r2SCAN predicts that hexagonal cesium cobalt germanide CsCo6Ge8 (space group P6/mmm, No. 191) has a total magnetic moment per atom of 0.00 μB/atom.
r2SCAN predicts that tetragonal barium thorium tantalum nitride Ba2ThTa2N6 (space group I4/mmm, No. 139) has a total magnetic moment per atom of 0.00 μB/atom.
r²SCAN+rVV10 gives trigonal calcium bismuth oxide CaBi2O6 (space group P-31m, No. 162) a total magnetic moment per atom of 0.00 μB/atom.
r2SCAN gives rhombohedral zirconium nitride (space group R-3m, No. 166) a total magnetic moment per atom of 0.00 μB/atom.